First-principles data

* La4CoPt (C2/c): DFT-r2SCAN average volume per atom 29.7 Å^3/atom
* Zr2Au2Zn15 (R-3m): DFT-r2SCAN ω_p 3.81 eV, v_F,rms 5.78 ×10⁵ m/s, ρ_0 × λ 20.6 ×10⁻¹⁶ Ω m², lowest free-carrier plasma energy 3.71 eV, plasma frequency along the direction where it is highest 3.86 eV, resistivity × MFP along the best axis 19.8 ×10⁻¹⁶ Ω m²
* TlCeMo2O8 (P-3m1): r2SCAN+U electron density-of-states effective mass 3.2 mₑ, conduction band effective density of states N_c at 300 K 1.5e+20 cm⁻³, energy offset of the next same-spin conduction band 0.00 eV, energy separation to the opposite-spin conduction band minimum 0.04 eV, m_dh* 24 mₑ, effective density of states in the valence band at 300 K 2.9e+21 cm⁻³
* Hf6MoSb2 (P-62m): DFT-r2SCAN ratio of absorption cross-section to particle volume for a small sphere suspended in water at wavelengths of 400 to 700 nm 14 μm²/μm³, ratio of absorption cross-section to particle volume for a small sphere suspended in water at wavelengths of 700 to 1350 nm 4.7 μm²/μm³
* Li4AuTl3 (P4/mmm): DFT-r2SCAN first-neighbor distance r(Li–Li) 2.71 Å, shortest Li–Au bond length 2.74 Å, shortest Li–Tl bond length 2.95 Å
* BaMnCr2O8 (P-3m1): r2SCAN+U bulk modulus divided by modulus of rigidity 2.56, speed of sound (longitudinal) 5.05 km/s, v_t 2.56 km/s, mean sound speed 2.87 km/s, T_D 340 K, κ_min 0.90 W m-1 K-1
* RbKPbS2 (C2/m): r2SCAN + SOC spin-splitting energy ΔE (VB) 0.00 meV, linear-in-k valence-band spin-splitting parameter 0.00 eV Å, conduction-electron spin splitting 0.00 meV, SOC-induced spin-splitting parameter α (conduction band) 0.00 eV Å
* Mg4In10Ga (I4/m): DFT-r2SCAN formation enthalpy -0.01 eV per atom
* ZnIr2Se4 (Fd-3m): DFT-r2SCAN K_0 101 GPa
* LaCu2Sn2 (P21/m): DFT-r2SCAN N(E_F) 0.36 per eV per atom
* CaLa3Ir (C2): DFT-r2SCAN mean Bader charge on calcium atoms 1.14 e, mean Bader charge on lanthanum atoms 0.45 e, mean Bader charge on iridium atoms -2.50 e
* Au13In2 (P-1): DFT-r2SCAN N(E_F) 0.29 per eV per atom